[r2SCAN ΔSCF] m-ZrO₂, defect pair of Sc at the Zr position and Sc at the Zr position, charge 0, atom: Sc with 7 O at 2.08 to 2.25 Å, part of the defect (remark: such values missed their lab check, which had only other elements): core-level Sc 2p binding-energy shift (relative to Sc on Zr's site at charge -1) = 0.18 eV, initial-state part of the Sc 2p shift (relative to Sc on Zr's site at charge -1) = 0.22 eV, final-state (screening) part of the Sc 2p shift (relative to Sc on Zr's site at charge -1) = -0.04 eV
[r2SCAN ΔSCF] 4H-SiC, defect pair of a F interstitial defect and Sc at the Si position, 4H polytype, charge 0, on the C site with 4 Si at 1.89 Å and the Si site with 4 C at 1.88 to 1.89 Å, atom: Sc with 1 F at 1.87 Å, 4 C at 2.08 to 2.20 Å and 3 Si at 2.58 to 2.59 Å, part of the defect (remark: such values missed their lab check, which had only other elements): core-level Sc 2p binding-energy shift (relative to Sc on Si's site at charge -1) = 0.04 eV, initial-state part of the Sc 2p shift (relative to Sc on Si's site at charge -1) = -0.02 eV, final-state (screening) part of the Sc 2p shift (relative to Sc on Si's site at charge -1) = 0.06 eV
[PBEsol ΔSCF on r2SCAN geometries] wurtzite AlN in P63mc, Sc on Al's site next to a vacancy of N, charge +3, atom: Sc with 4 N at 2.00 to 2.86 Å, part of the defect (remark: such values missed their lab check, which had only other elements): core-level Sc 2p binding-energy shift (relative to Sc on Al's site at charge 0) = 2.18 eV
[r2SCAN ΔSCF] ordered Hf₀.₅Zr₀.₅O₂ in Pc, #7, defect pair of Ta at the Hf position and Sc at the Hf position, polar orthorhombic phase, Hf and Zr in alternate (001) planes, charge 0, atom: Sc with 7 O at 2.06 to 2.42 Å, part of the defect (remark: such values missed their lab check, which had only other elements): core-level Sc 2p binding-energy shift (relative to Sc on Hf's site at charge -1) = 0.16 eV, initial-state part of the Sc 2p shift (relative to Sc on Hf's site at charge -1) = 0.14 eV, final-state (screening) part of the Sc 2p shift (relative to Sc on Hf's site at charge -1) = 0.02 eV